First-principles data

crystal; system; theory; remark; result
bare Ru(0001); "pentakis(dimethylamido)tantalum adsorbed on a full inhibitor layer of (dimethylamino)trimethylsilane (bound by SiMe3(NMe2) → SiC5H14N* + ½ H2; 1.9 per nm²), less one molecule per cell,, 1.57 nm² cell, gas at 10 Pa"; transition-state theory on r²SCAN+rVV10; "not checked against measurements; with estimated vibrations"; common logarithm of the fraction of sites occupied by the intact molecule at equilibrium at 250 °C, disregarding reactions -2.6
OH-terminated amorphous Al2O3 (7.2 OH nm⁻²); "Mo(CO)6 adsorbed on a full inhibitor layer of benzotriazole (bound by benzotriazole + OH* → C6H4N3* + H2O; 3.6 per nm²), 1.11 nm² slab cell, gas phase at 10 Pa"; transition-state theory on HSE06-D3(BJ)//r²SCAN+rVV10; "not checked against measurements; one patch of a glass that a learned potential made; the slab has a lower form; with estimated vibrations"; common logarithm of the fraction of sites occupied by the intact molecule at equilibrium at 250 °C, disregarding reactions -7.2
clean (100) surface of TiN; "WCl5 adsorbed on a full inhibitor layer of bis(dimethylamino)dimethylsilane (bound by SiMe2(NMe2)2 → SiC4H12N* + C2H6N*; 1.1 per nm²), 1.78 nm² slab cell, gas phase at 10 Pa"; transition-state theory on r²SCAN+rVV10; "not checked against measurements; with estimated vibrations"; common logarithm of the fraction of sites occupied by the intact molecule at equilibrium at 400 °C, disregarding reactions 0.0
clean molybdenum (110) surface; "MoOCl4 adsorbed on a full inhibitor layer of butylphosphonic acid (bound by BuPO3H2 → PC4H10O3* + ½ H2; 5.9 per nm²), less one molecule per cell,, 1.54 nm² slab cell, gas phase at 10 Pa"; transition-state theory on rev-vdW-DF2//r²SCAN+rVV10; "not checked against measurements; each molecule is taken to wait as the bound ion; the adsorbed precursor is ionized, so this holds only at about one per cell; the reference layer relaxed to a lower form; with estimated vibrations"; common logarithm of the fraction of sites occupied by the intact molecule at equilibrium at 400 °C, disregarding reactions 0.0
amorphous TiO2 with 4.1 OH per nm²; "MoO2Cl2 adsorbed on a full inhibitor layer of (dimethylamino)trimethylsilane (bound by SiMe3(NMe2) + H* → SiC3H9* + C2H7N; 3.4 per nm²), less one molecule per cell,, 1.46 nm² cell, gas at 10 Pa"; transition-state theory on r²SCAN+rVV10; "not checked against measurements; one patch of a glass that a learned potential made; with estimated vibrations"; common logarithm of the fraction of sites occupied by the intact molecule at equilibrium at 400 °C, disregarding reactions -8.2
methylated amorphous SiO2 (a model of SiOCH), with 2.8 Si-CH3 and 1.4 OH per nm²; pivalic acid adsorbed, 1.45 nm² cell, gas at 10 Pa; transition-state theory on rev-vdW-DF2//r²SCAN+rVV10; "not checked against measurements; one patch of a glass that a learned potential made; the slab may have a lower form"; common logarithm of the fraction of sites occupied by the intact molecule at equilibrium at 250 °C, disregarding reactions -6.4
OH-terminated amorphous Ta2O5 (4.7 OH nm⁻²); "tricarbonyl(trimethylenemethane)ruthenium adsorbed on a full inhibitor layer of trimethoxy(propyl)silane (bound by Si(nPr)(OMe)3 + H* → SiC5H13O2* + CH4O; 1.6 per nm²), 1.27 nm² slab cell, gas phase at 10 Pa"; transition-state theory on rev-vdW-DF2//r²SCAN+rVV10; "not checked against measurements; one patch of a glass that a learned potential made; the slab has a lower form; with estimated vibrations"; common logarithm of the fraction of sites occupied by the intact molecule at equilibrium at 250 °C, disregarding reactions -8.5
a-Si3N4 slab terminated by NH2 (4.3 nm⁻²) and NH (4.3 nm⁻²); "(2,4-dimethylpentadienyl)(ethylcyclopentadienyl)ruthenium adsorbed on a full inhibitor layer of butanal (bound by butanal → C4H8O*; 0.9 per nm²), 1.16 nm² slab cell, gas phase at 10 Pa"; transition-state theory on optB88-vdW//r²SCAN+rVV10; "not checked against measurements; crowded by its periodic images; one patch of a glass that a learned potential made; the slab has a lower form; with estimated vibrations"; common logarithm of the fraction of sites occupied by the intact molecule at equilibrium at 250 °C, disregarding reactions -3.4
hydroxylated (-111) surface of monoclinic ZrO2, with 4.5 bridging OH groups per nm²; "tetrakis(dimethylamido)hafnium adsorbed on a full inhibitor layer of acetic acid (bound by AcOH + OH* → C2H3O2* + H2O; 4.5 per nm²), less one molecule per cell,, 1.33 nm² slab cell, gas phase at 10 Pa"; transition-state theory on rev-vdW-DF2//r²SCAN+rVV10; "not checked against measurements; with estimated vibrations"; common logarithm of the fraction of sites occupied by the intact molecule at equilibrium at 250 °C, disregarding reactions -14.4
clean tungsten (110) surface; C6H6 adsorbed, 1.13 nm² slab cell, gas phase at 10 Pa; transition-state theory on r²SCAN+rVV10; -; common logarithm of the fraction of sites occupied by the intact molecule at equilibrium at 250 °C, disregarding reactions 0.0
pristine C54-TiSi2(001); "MoO2Cl2 adsorbed on a full inhibitor layer of aniline (bound by aniline → C6H6N* + H*; 4.5 per nm²), 1.57 nm² slab cell, gas phase at 10 Pa"; transition-state theory on optB88-vdW//r²SCAN+rVV10; "not checked against measurements; it binds more strongly between the inhibitors; rates may be too high at low temperature; the slab has a lower form; with estimated vibrations"; common logarithm of the fraction of sites occupied by the intact molecule at equilibrium at 400 °C, disregarding reactions -9.9
clean copper (111) surface; "bis(cyclopentadienyl)ruthenium adsorbed on a full inhibitor layer of 3-hexyne (bound by hexyne → C6H9* + ½ H2; 2.7 per nm²), less one molecule per cell,, 1.48 nm² slab cell, gas phase at 10 Pa"; transition-state theory on optB88-vdW//r²SCAN+rVV10; "not checked against measurements; with estimated vibrations"; common logarithm of the fraction of sites occupied by the intact molecule at equilibrium at 250 °C, disregarding reactions -3.6